Computed values

SevenNet-l3i5 (machine-learned potential) run on CdZrF6 in R-3m finished: formation energy per atom = -2.70 eV/atom
optB88-vdW run on ordered Zr1.5Hf1.5N4 in Imm2 (remark: doubtful: it includes the strain energy of another functional's geometry) finished: formation energy per atom = -1.87 eV/atom
r2SCAN+D3(BJ) run on InGaSSe in P-6m2 (remark: doubtful: it includes the strain energy of another functional's geometry) finished: formation energy per atom = -0.68 eV/atom
DFT-PBE run on ordered Mg0.4Cd0.2Zn0.4O in R3m, ordered R3m structure with 10% unlike-atom pairs finished: formation energy per atom = -1.80 eV/atom
DFT-r2SCAN run on ordered Ba0.5Sr0.5HfO3 in Pmm2 (remark: doubtful: it includes the strain energy of another functional's geometry) finished: formation energy per atom = -3.63 eV/atom
PBE+D3(BJ) run on In4BAs2Sb3 in Cm finished: formation energy per atom = 0.07 eV/atom
LAK run on W2MoSi6 in C2/m (remark: doubtful: it includes the strain energy of another functional's geometry) finished: formation energy per atom = -0.27 eV/atom
DFT-PBE run on AlSb in F-43m finished: formation energy per atom = -0.18 eV/atom [experiment: formation enthalpy -50.4 kJ/mol (298 K)]
LAK run on Li2NbOsO6 in R3 (remark: doubtful: it includes the strain energy of another functional's geometry) finished: formation energy per atom = -2.08 eV/atom
vdW-DF-cx run on MnCo6 in Cmcm (remark: doubtful: it includes the strain energy of another functional's geometry) finished: formation energy per atom = 0.23 eV/atom
PET-OMAD-S (machine-learned potential) run on ordered In0.2Sc0.8N in R-3m finished: formation energy per atom = -1.63 eV/atom
PBE+D3(BJ) run on ordered In0.5Ga0.5Se0.75Te0.25 in P3m1 finished: formation energy per atom = -0.44 eV/atom
PBE+U run on CaGd4Pd2Zn in I4/mcm finished: formation energy per atom = -0.48 eV/atom
DFT-PBE run on ordered Ba0.5Ca0.5Ti0.5Zr0.5O3 in F-43m finished: formation energy per atom = -3.16 eV/atom
DFT-PBE run on SrMgOTe in Cmcm finished: formation energy per atom = -1.87 eV/atom
DFT (LDA) run on AsCl5 in P21/c (remark: doubtful: it includes the strain energy of another functional's geometry) finished: formation energy per atom = -0.60 eV/atom
PET-OMat-S (machine-learned potential) run on Co3Ni3Cd2C2 in P4mm finished: formation energy per atom = 0.05 eV/atom
MACE-MPA-0 (machine-learned potential) run on B3PAsSb in P3m1 finished: formation energy per atom = 0.11 eV/atom
optB88-vdW run on Fe5Pt3Ni4 in Pm (remark: doubtful: it includes the strain energy of another functional's geometry) finished: formation energy per atom = -0.11 eV/atom
DFT-PBE run on GaAlNSb in Pmc21 finished: formation energy per atom = -0.19 eV/atom
DFT-PBE run on YBiO2Te in I4mm finished: formation energy per atom = -1.89 eV/atom
DFT-PBE run on HfNiSi2 in P4/mmm finished: formation energy per atom = -0.43 eV/atom
PET-OMAD-S (machine-learned potential) run on Ta2Nb4AsP5 in Imm2 finished: formation energy per atom = -1.01 eV/atom
RPBE run on Pb3GeSn2 in Cm (remark: doubtful: it includes the strain energy of another functional's geometry) finished: formation energy per atom = 0.16 eV/atom